When a surface Ti atom (bonded to 5 O, and to N of the adsorbate; 1.6 Å below the adsorbate-free surface's top heavy atom) beside intact adsorbed trisilylamine on hydroxylated (001) surface of anatase TiO2 with 4.7 terminal OH groups per nm² (coverage 0.78 per nm²) is calculated with r2SCAN+rVV10 (remark: the real surface's full reconstruction is left out), the shortest bond length Ti-O is 1.78 Å, the longest bond length Ti-O is 2.04 Å and the bond length Ti-N (to the adsorbate) is 2.26 Å.